First-principles data

ZnPbHg6Te8 (space group Pm) by GGA-PBEsol → mean distance from the Te site to its 4 nearest neighbours 2.839 Å